Simulation summary

crystal  system  functional  remark  d_min(Si_ads-Ni_surf) [angstrom]
SiH2(NEt2)2 adsorbed on bare NiSi(010), in the setting Pnma, whose b is the shortest axis  coverage 0.44 per nm², intact  vdW-DF2  the thin slab distorts; the surface is metastable, as it has a lower form  2.29